Relaxed structures from a DFT study of a free-standing (100) film of 6 cation layers cut from β (C2/m) Ga2O3; indexed on a 12.2 × 3.0 × 5.8 Å cell, 2×1 cell, bare, doped with 2 Zn for Ga and 1 O vacancy per 35 Å² cell

They can include metastable forms, forms that only their symmetry keeps from distorting, and reference structures, such as a clean host or a free molecule. Many lattices were held, and may come from another functional. Learned potentials proposed many of the starting structures, and made any amorphous part.

A film (22 Ga, 35 O and 2 Zn atoms), relaxed in r2SCAN+rVV10:
59
Lattice="6.0842 0 0 0 5.8131 0 0 0 30.1" pbc="T T F"
O 1.526 1.662 7.007
O 4.568 1.662 7.006
O 1.526 4.171 7.025
O 4.568 4.171 7.025
Ga 0.005 2.914 7.277
Ga 3.048 2.914 7.277
Ga 1.526 0.014 7.887
Ga 4.568 0.014 7.887
O 0.005 0.026 8.952
O 3.048 0.026 8.952
O 0.005 2.895 9.173
O 3.047 2.895 9.173
Ga 1.526 2.93 10.196
Ga 4.568 2.93 10.197
Ga 0.005 5.75 10.902
Ga 3.047 5.75 10.902
O 1.526 4.547 11.044
O 4.568 4.547 11.044
O 1.526 1.307 11.099
O 4.568 1.307 11.1
O 0.005 0.148 12.931
O 3.046 0.148 12.931
O 0.004 2.745 12.992
O 3.045 2.746 12.991
Ga 1.525 1.521 13.106
Ga 4.567 1.522 13.107
Ga 0.004 4.354 13.88
Ga 3.044 4.354 13.879
O 1.525 4.39 14.923
O 4.566 4.39 14.918
O 1.525 1.413 15.034
O 4.566 1.413 15.034
Ga 0.004 1.446 16.074
Ga 3.045 1.446 16.077
Ga 4.566 4.283 16.844
Ga 1.523 4.277 16.853
O 3.048 3.056 16.963
O 6.083 3.056 16.959
O 0.002 5.658 17.031
O 3.052 5.657 17.032
O 4.572 4.506 18.842
O 1.525 1.249 18.894
O 1.526 4.477 18.852
O 4.567 1.26 18.997
Ga 0.007 0.049 19.069
Ga 3.035 0.042 19.07
Ga 1.584 2.856 19.754
Ga 4.588 2.931 19.778
O 3.081 2.835 20.814
O 0.052 2.891 20.802
O 2.996 5.662 21.009
O 6.044 5.733 21.001
Zn 4.485 0.717 21.74
Ga 1.47 5.682 22.044
Ga 0.24 2.732 22.677
Zn 2.933 2.864 22.81
O 1.518 1.432 23.026
O 4.659 2.11 23.094
O 1.425 4.121 23.074

A film (22 Ga, 35 O and 2 Zn atoms), relaxed in r2SCAN+rVV10:
59
Lattice="6.0842 0 0 0 5.8131 0 0 0 30.1" pbc="T T F"
O 1.505 1.658 7.004
O 4.547 1.658 7.005
O 1.505 4.168 7.02
O 4.547 4.167 7.021
Ga 3.026 2.911 7.274
Ga 6.069 2.911 7.274
Ga 1.504 0.01 7.884
Ga 4.547 0.011 7.884
O 3.025 0.019 8.949
O 6.068 0.019 8.95
O 3.027 2.888 9.17
O 6.071 2.889 9.17
Ga 1.507 2.919 10.195
Ga 4.549 2.919 10.191
Ga 3.028 5.738 10.899
Ga 6.069 5.737 10.9
O 1.506 4.537 11.042
O 4.547 4.537 11.039
O 1.507 1.295 11.096
O 4.549 1.296 11.092
O 3.033 0.14 12.93
O 6.067 0.137 12.93
O 3.029 2.74 12.982
O 6.072 2.74 12.979
Ga 1.508 1.514 13.098
Ga 4.551 1.517 13.094
Ga 3.031 4.346 13.879
Ga 6.074 4.343 13.882
O 1.511 4.376 14.919
O 4.551 4.365 14.927
O 1.505 1.407 15.022
O 4.554 1.434 15.023
Ga 3.032 1.436 16.054
Ga 6.07 1.452 16.065
Ga 4.536 4.237 16.855
Ga 1.517 4.322 16.861
O 2.993 3.025 17.006
O 0.024 3.058 16.968
O 3.043 5.641 16.983
O 6.07 5.666 17.024
O 4.676 1.217 18.884
O 4.589 4.332 18.875
O 1.471 4.795 18.88
Zn 3.138 0.016 19.114
Ga 5.92 5.674 19.107
Ga 4.651 2.755 19.848
Zn 1.635 3.513 20.248
O 3.134 2.615 20.859
O 0.068 2.695 20.87
O 0.005 5.643 21.073
O 3.03 5.583 21.122
Ga 4.561 5.632 22.169
Ga 1.525 5.717 22.19
Ga 0.016 2.728 22.753
Ga 3.093 2.72 22.75
O 1.544 3.998 22.942
O 4.594 3.981 23.046
O 1.546 1.508 23.096
O 4.598 1.458 23.056

A film (22 Ga, 35 O and 2 Zn atoms), relaxed in r2SCAN+rVV10:
59
Lattice="6.0842 0 0 0 5.8131 0 0 0 30" pbc="T T F"
O 1.525 1.682 6.986
O 4.567 1.682 6.987
O 1.525 4.191 7.002
O 4.567 4.191 7.003
Ga 0.003 2.934 7.256
Ga 3.045 2.934 7.257
Ga 1.524 0.034 7.864
Ga 4.568 0.034 7.866
O 0.004 0.044 8.93
O 3.045 0.043 8.928
O 0.003 2.913 9.152
O 3.045 2.915 9.154
Ga 1.523 2.947 10.177
Ga 4.567 2.946 10.177
Ga 0.003 5.769 10.88
Ga 3.046 5.763 10.873
O 1.522 4.567 11.022
O 4.57 4.566 11.021
O 1.523 1.319 11.074
O 4.564 1.316 11.068
O 3.045 0.172 12.9
O 6.079 0.16 12.931
O 3.052 2.796 12.918
O 6.083 2.753 12.899
Ga 4.556 1.545 13.071
Ga 1.543 1.555 13.072
Ga 6.052 4.319 13.819
Ga 3.001 4.38 13.847
O 4.539 4.405 14.918
O 1.469 4.465 14.876
O 4.586 1.496 14.981
O 1.596 1.58 14.993
Zn 0.08 0.807 15.707
Ga 3.1 1.519 16.033
Zn 1.592 4.295 16.86
Ga 4.365 4.438 16.857
O 3.131 3.046 17.033
O 5.998 5.337 17.082
O 3.037 5.779 17.071
O 1.435 1.248 18.931
O 4.508 4.438 18.917
O 4.553 1.212 18.975
O 1.492 4.467 18.964
Ga 2.981 0.055 19.111
Ga 6.045 5.777 19.108
Ga 1.475 2.843 19.848
Ga 4.509 2.826 19.835
O 2.996 2.836 20.863
O 6.031 2.874 20.86
O 6.038 5.744 21.07
O 2.994 5.753 21.061
Ga 1.473 5.752 22.133
Ga 4.516 5.755 22.13
Ga 2.994 2.848 22.757
Ga 6.034 2.852 22.752
O 1.471 1.592 23.005
O 4.515 1.593 23.009
O 1.476 4.103 23.014
O 4.511 4.107 23.013
